We ran HISS on vacant O site in amorphous InGaZnO4 (270 K/ps quench) (electron chemical potential at the CBM, ½O2 as the reservoir) (remark: a learned potential made the glass; not checked against measurements; some of its traps are shallow in r2SCAN, and may ionise in a larger cell) and found that its formation energy spread (1σ) over sites at charge 0 is 0.50 eV.
We ran scalar-relativistic MP2 on an isolated K⁰–Pd⁰ atom pair (lowest state found, E(AB) − E(A) − E(B)) (remark: not checked against measurements) and found that its interatomic potential at 2.2 Å is -0.538 eV.
When MoCl5 adsorbed on a full inhibitor layer of ethanol (bound by EtOH + OH* → C2H5O* + H2O; 3.4 per nm²), less one molecule per cell, on amorphous MoO3 with 4.1 OH per nm² (a model of molybdenum's native oxide) (1.46 nm² cell) is calculated with transition-state theory on r²SCAN+rVV10 (remark: not checked against measurements; one patch of a glass that a learned potential made; with estimated vibrations), the Arrhenius activation energy for molecular desorption (400 °C) is 1.54 eV, the lg(A/s⁻¹) for desorption of the undissociated molecule, T = 400 °C is 18.4, the log10 of the rate coefficient for molecular desorption in s⁻¹ at 250 °C is 3.6, the log10 of the rate coefficient for molecular desorption in s⁻¹ at 400 °C is 6.9 and the log10 of the rate coefficient for molecular desorption in s⁻¹ at 550 °C is 9.0.
When the ligand transfer F* + Al(CH3)3 → CH3* + AlF(CH3)2, which hands CH3 to a top Sr atom (originally bonded to 7 F) on SrF2(111) slab (1.29 nm² surface cell) is calculated with rev-vdW-DF2//r²SCAN+rVV10 (remark: r2SCAN+rVV10 missed its lab check on barriers; no saddle was found; the ligand ends on another atom), the intrinsic barrier from the adsorbed state is 2.52 eV.
We ran r²SCAN on TiN [Fm-3m] ([111] tensile test at a constant confining pressure of 4 GPa, other stresses relaxed, stress and strain measured from the hydrostatically compressed state) and found that its d(Ti–N) of the most stretched bond at tensile strain ε = 0% is 2.106 Å, its d(Ti–N) of the most stretched bond at tensile strain ε = 1% is 2.110 Å, its d(Ti–N) of the most stretched bond at tensile strain ε = 2.5% is 2.116 Å, its d(Ti–N) of the most stretched bond at tensile strain ε = 5% is 2.126 Å, its d(Ti–N) of the most stretched bond at tensile strain ε = 7.5% is 2.138 Å and its d(Ti–N) of the most stretched bond at tensile strain ε = 10% is 2.151 Å.
We ran HSE06 on N on O's site next to N on O's site in monoclinic HfO2 [P21/c] (charge -1, spin 1/2, on the O site with 4 Hf at a mean 2.20 Å and the O site with 4 Hf at a mean 2.20 Å, about Ci symmetry, nucleus: O with 4 Hf at 2.14 to 2.26 Å, 2.78 Å from the atom with the most spin, mean of 2 alike) (remark: this charge is never the stable one; the sign means little, as η is near 1) and found that its electric quadrupole interaction constant eQV_zz/h of O-17 is 0.66 MHz and its electric field gradient asymmetry parameter is 0.90.
We ran r²SCAN + Boltzmann transport with electron-phonon scattering on hexagonal MgB2 (remark: this method missed its lab check) and found that its a-axis phonon-limited resistivity at 295 K is 6.38 micro-ohm cm, its electron-phonon resistivity at 295 K along [001] is 6.02 micro-ohm cm, its phonon-limited ρ (295 K, from direction-averaged σ) is 6.26 micro-ohm cm and its EMFP at 295 K (ρλ product / phonon-limited resistivity) is 15.1 nm.
When an O atom (bonded to 3 Ga; 3.46 Å from the defect) at an O vacancy (charge +2; the missing O was bonded to 2 Ga; nearest metals Ga at 2.4 Å, Ga at 2.7 Å, Ga at 3.0 Å, Ga at 3.3 Å and Ga at 3.5 Å) in amorphous Ga2O3 is calculated with r²SCAN (remark: not checked against measurements; a learned potential made the glass; without the cell's charged background, about 0.2 eV higher per unit of positive charge; with the core hole its sign may differ), the initial-state chemical shift of the O 1s binding energy from its mean in the defect-free film is -0.41 eV and the change in the atom's initial-state O 1s binding energy on introducing the defect is 0.17 eV.
When a complex of an oxygen vacancy and a chlorine-on-oxygen substitution in baddeleyite (ZrO2) (charge -2, spin 1/2, on the O site with 4 Zr at a mean 2.21 Å and the O site with 3 Zr at a mean 2.09 Å, about C1 symmetry, nucleus: Zr with 6 O at 2.08 to 2.28 Å, 3.28 Å from the atom with the most spin) is calculated with r²SCAN on HSE06 geometries (remark: hardly checked against measurements for such a metal; the orbital term is left out, and may be large; the isotropic part lacks core polarization; in a test radical the isotropic part was over 25% off the all-electron value), the ⁹¹Zr anisotropic hyperfine coupling constant b (A∥ = a + 2b) is 4.05 MHz.
We ran RPBE//rev-vdW-DF2 on an adsorbed layer of CH3 on Al-terminated Al3Ta(110) (surface cell area 1.4 nm²) (remark: not checked against measurements; the surface itself rearranges; may be far too high, as forms that rebuild the surface were set aside) and found that its average adsorption energy per adsorbate at a coverage of 12.9 nm⁻² (negative if bound) is -0.80 eV.
When SiHF adsorbed on Si-terminated tetragonal MoSi2(112) is calculated with RPBE//rev-vdW-DF2 (remark: the same calculation in rev-vdW-DF2 missed its lab check), the ΔE_form with HF, SiH4 and H2 gases as the energy reference is -1.17 eV.
We ran r²SCAN on r²SCAN+rVV10 geometries on an O atom (in a molecule with no bond to the surface; bonded to C; one of 2 alike) of intact adsorbed CoCp(CO)2 on α-cristobalite SiO2(101) surface with 4.9 single silanol groups per nm² (0.61 nm⁻² coverage) and found that its ground-state QTAIM charge of O is -1.16 e, its Bader charge on core-ionised O, counting the hole's positive charge is -0.68 e, its change in adsorbate Bader electron population from the ground state to the core-hole state (overestimates electron transfer) is 0.06 and its max–min spread in initial-state O 1s chemical shifts among like atoms is 0.08 eV.